Calculated properties

| Formula | Space group | System | Theory | Remark | CQ(⁶⁹Ga) [MHz] | ∫(ρ↑ − ρ↓) dV over the atom's Voronoi cell [electrons] |
|---|---|---|---|---|---|---|
| wurtzite gallium nitride | P63mc, #186 | zinc incorporated on the gallium sublattice, charge 0, spin 1/2, about Cs symmetry, nucleus: Ga with 4 N at 1.93 to 1.95 Å, 1.94 Å from the atom with the most spin, mean of 2 alike | PBEsol on HSE06 geometries | - | 6.75 | 0.000 |
| β-gallium oxide | - | iron incorporated on the gallium sublattice, charge +1, spin 2, on the Ga site with 6 O at a mean 2.00 Å, about C1 symmetry, nucleus: Ga with 4 O at 1.82 to 1.90 Å, 3.32 Å from the atom with the most spin | r2SCAN on HSE06 geometries | the ground state is unsure | 21.2 | 0.006 |
| InGaZnO4 (IGZO) | P2/m, #10 | gold incorporated on the gallium sublattice, Ga and Zn ordered in rows, charge +1, spin 1/2, about Cs symmetry, nucleus: Ga with 5 O at 1.89 to 2.10 Å, 2.1 Å from the atom with the most spin | PBEsol on HSE06 geometries | - | 20.2 | -0.004 |